HfTi2Fe3Al6 (Imm2); r2SCAN; highest zone-center phonon frequency of the computed cell 428.2 cm^-1
Ti4La4SiGeO18 (Cm, monoclinic); r2SCAN; ΔH_f -3.39 eV atom⁻¹
InGaP2 (P3m1), at 1 GPa; GW (G₀W₀@PBE); calculated smallest direct gap 1.342 eV [experiment: Ga0.5In0.5P (alloy, F-43m) at ambient pressure: band gap = 1.85 eV (direct)]
NiTiGe (P-6m2, hexagonal); HSE06 (remark: without LO-TO splitting); maximum zone-center phonon frequency (no LO-TO splitting) 298 cm^-1